First-principles data

- tetragonal MoO<sub>2</sub>: GGA-PBE bulk modulus B 233 GPa
- CaBa<sub>2</sub>TeO<sub>6</sub> [#87]: PET-OMAD-S (machine-learned potential) (remark: doubtful: the cell is unstable against strain in DFT) bulk modulus B 109 GPa
- ordered MgS<sub>0.8</sub>Se<sub>0.2</sub> [#160]: PET-MAD-S 1.6 (machine-learned potential) bulk modulus B 55 GPa
- ZrNb6N7 [R-3m]: PET-OMat-S (machine-learned potential) bulk modulus B 262 GPa
- ScLuAl2O6 [R3]: MACE-MPA-0 (machine-learned potential) bulk modulus B 188 GPa
- Ge<sub>3</sub>S<sub>2</sub>Te [#164]: GGA-PBE bulk modulus B 58 GPa
- Al<sub>2</sub>GaYN<sub>4</sub> [#156]: PET-OMat-S (machine-learned potential) bulk modulus B 150 GPa
- cubic perovskite SnPbO<sub>3</sub>, at 5 GPa: SevenNet-l3i5 (machine-learned potential) bulk modulus B 157 GPa